PBE+U gives La2Cr2O7 in Cc a net magnetization of 0.36 μB per atom.